First-principles data

formula  symmetry  case  method  remark  result
cubic trinickel aluminide  Pm-3m  diffusion of interstitial Cl, p(Cl2) = 1 bar, dilute-solution approximation, compound formation neglected  PBEsol + harmonic transition-state theory on rescaled r2SCAN geometries and vibrations  not checked against measurements; run without spin, though r2SCAN would give the crystal moments; the small cell strains the interstitial, raising its energy; the small cell strains the saddle, raising its energy  log₁₀[Φ/(atoms m⁻¹ s⁻¹)] at 100 °C -48.7; log₁₀[Φ/(atoms m⁻¹ s⁻¹)] at 400 °C -19.0; log₁₀[Φ/(atoms m⁻¹ s⁻¹)] at 800 °C -5.1
gallium nitride  -  (Ca_Ga + F_N) complex, charge +1, Cs symmetry, atom: the defect's F, with 3 Ga and 1 Ca as neighbours  DFT-r2SCAN  -  on-site force constant along the stiffest axis (all other atoms fixed) 9.23 eV/Å²; second-largest eigenvalue of the single-atom Hessian (all other atoms frozen) 5.03 eV/Å²; on-site IFC (softest axis, other atoms fixed) 3.74 eV/Å²
α-cristobalite SiO2(101) slab bearing 4.9 single silanols (≡Si-OH) per square nanometer of surface  -  band of the O-H stretch of hydrogen-bonded OH bonded to Hf and Si (one mode per cell) at the reacting site after the step Ge-O-H* + HfCl4 → Ge-O-HfCl3* + HCl (earlier: GeCl4 binds at O-H and loses Cl as HCl, then H2O replaces the grafted group's Cl with OH, releasing HCl (three times)), cell area 1.6 nm²  DFT-PBEsol  the product may have lower forms  average length of the bonds undergoing the stretching vibration 1.012 Å
In_6/C54-TiSi2(001) (bare)  -  energetically preferred flat adsorption geometry  r2SCAN+rVV10  the thin slab distorts; the surface is metastable, as it has a lower form  shortest In-In internuclear distance in the cluster 2.92 Å; d_min to surface Si 2.69 Å; Bader net charge on the supported cluster (positive = electron-deficient) 0.08 e; total Hirshfeld spin moment of the cluster 0.0 μ_B; energy to detach the cluster from the support with its shape held frozen (positive if bound) 9.64 eV
wurtzite AlN  P63mc  Ga on Al's site next to Li on Al's site, charge 0, spin 1, about Cs symmetry, nucleus: Li with 4 N at 1.90 to 2.27 Å, part of the defect, 2.21 Å from the atom with the most spin  DD-PBE0 on HSE06 geometries  -  a_iso(⁷Li) -8.00 MHz; axial component b of the ⁷Li hyperfine tensor (A∥ = A_iso + 2b) -1.50 MHz; ⁷Li quadrupole coupling constant (QCC) 0.42 MHz; spin-up minus spin-down electron count in the atom's Voronoi cell 0.062 electrons
amorphous In-Ga-Zn oxide (In:Ga:Zn = 3:1:2)  -  In atom (with a share of the trapped electrons; neighbours O at 2.13, 2.21, 2.28 and 2.43 Å; H at 2.22 Å; nearest metal In at 2.73 Å; 1.96 Å from the defect) at an O vacancy holding one H (charge -1; as H on metal; the missing O was bonded to 3 In and 1 Ga; nearest metals In at 2.0 Å, Ga at 2.1 Å, In at 2.2 Å, In at 2.2 Å and Zn at 3.3 Å)  r2SCAN ΔSCF  not checked against measurements; a learned potential made the glass; it may ionize in a larger cell; metals trap two of the electrons, and in HSE06 such forms are almost never as stable as charge +1; without the cell's charged background, about 0.2 eV higher per unit of positive charge  In 3d BE shift vs. mean In BE of the defect-free film -0.47 eV
amorphous In-Ga-Zn oxide (In:Ga:Zn = 5:1:3)  -  In atom (bonded to 6 O at 2.09 to 2.37 Å), defect-free, quenched sample 5  DFT-r2SCAN  such values missed their lab check, which had only other elements; a learned potential made the glass  quadrupole coupling constant C_Q of ¹¹⁵In -271 MHz; η (EFG) 0.24
a-Ta3N5  -  reaction Ta-N + H2 → Ta-H + H-N of one molecule with one Ta-N bond, a single typical 2.18 Å bond between the attacked Ta (bound to 6 N) and the leaving N (bound to 3 Ta, angles to the bond 92° and 95°)  PBE0-D3(BJ) on r2SCAN+rVV10 geometries  barely checked against measurements; a learned potential made the glass; probably about 0.2 eV too low, to judge by coupled cluster on molecules; the search is unsure in glasses with a metal; the attacked bond doesn't fully break  energy of the transition state with respect to the separated reactants (free molecule and glass) 1.87 eV
ZnO, layered hexagonal, buckling suppressed by constraint, Sc dopant on 12.5% and compensating V_cation on 6.25% of cation sites  -  fully relaxed Zn39Sc6O48 supercell, one special quasi-random structure  DFT (LDA)  not checked against measurements  total energy relative to the wurtzite structure 48.8 meV per formula unit
cubic ordered Ga0.875Al0.125As  F-43m  Sn_Al, atomically ordered alloy  DFT-HSE06  this method missed its lab check  highest stable charge q 1 e; lower limit of the stable charge states 0.00 e
Ru (ruthenium metal)  No. 194  C-Cl pair, with C interstitial and Cl substituting off-center for Ru,, pair at 4.78 Å in a cell of 96 lattice sites, no bridging host atoms, 6 Ru in the first shell of C, 3 in that of Cl  DFT-r2SCAN  -  excess relaxation volume of the pair over the two separated defects combined -0.7 Å³; greatest distance moved by a host atom 0.18 Å; C Bader charge -0.81 e; minimum C-Ru distance 1.94 Å; Cl Bader charge -0.48 e; minimum Cl-Ru distance 2.30 Å
aqueous Ge-O scission with H3PO4 as the etching species (Ge(OH)3-OGe(OH)3 cluster for GeO2)  -  1 extra explicit H2O, 1 M etchant, associative mechanism  ωB97M-V/C-PCM//B3LYP-D4  this method missed its lab check  Gibbs free energy of the reactant complex relative to the separated reactants at 25 °C -7.0 kJ mol⁻¹; activation free energy ΔG‡ from the isolated reactants to TS1 at 25 °C (H transfer with formation of the Ge-O bond) 11.8 kJ mol⁻¹; Gibbs energy change from the separated reactants to the first intermediate (adduct) at 25 °C 10.0 kJ mol⁻¹; relative free energy at 25 °C of the adduct formed as the second intermediate, with the sum of the isolated reactants set to zero 10.3 kJ mol⁻¹; free energy of the third transition state (2 hydrogen transfers) relative to the isolated reactants at 25 °C 27.3 kJ mol⁻¹; Gibbs energy ΔG at 25 °C of the third intermediate (an adduct) referenced to infinitely separated reactants 19.5 kJ mol⁻¹
monolayer of MoS2  -  one impact of a neutral 25 eV F atom, incident along the normal, on a line that passes 1.44 Å from S at the top and 1.89 Å from S at the top, slab at 0 K, depths below the host's highest atom, negative above it  r2SCAN molecular dynamics  one trajectory, not a mean  ΔPE at 0.6 fs -0.46 eV; ΔPE at 4.5 fs -0.68 eV; ΔPE at 8.4 fs -0.89 eV; ΔPE at 12.3 fs -0.08 eV; ΔPE at 16.3 fs 3.74 eV; ΔPE at 20.8 fs 6.02 eV
amorphous In-Ga-Zn oxide (In:Ga:Zn = 1:4:1)  -  Ga atom (bonded to 4 O; to 5 O without the defect; 2.32 Å from the defect) at an O vacancy (charge +2; the missing O was bonded to 2 Ga and 1 Zn; nearest metals Ga at 2.0 Å, Ga at 2.3 Å, Ga at 2.6 Å, Zn at 2.7 Å and In at 3.4 Å)  LAK on r2SCAN geometries  such values missed their lab check; a learned potential made the glass; includes a lasting rearrangement of the glass  ⁷¹Ga quadrupole coupling C_Q (eQV_zz/h) 17.7 MHz
polar orthorhombic (Pca21) HfO2 with Ca on 6.25% of the cation sites and W on 6.25% of the cation sites  -  stress-free, one quasi-random Hf28Ca2W2O64 cell  r2SCAN+rVV10  not checked against measurements  unit-cell dimension a 5.235 Å; cell length b 5.027 Å; c-axis lattice parameter 5.056 Å
reaction 2 MoOCl4(g) + 3 H2(g) → Mo(s) + MoO2Cl2(g) + 6 HCl(g)  -  -  ωB97M(2) with measured sublimation enthalpies  the same calculation in ωB97M-V missed its lab check  heat of reaction at 298 K (ΔH) -0.61 eV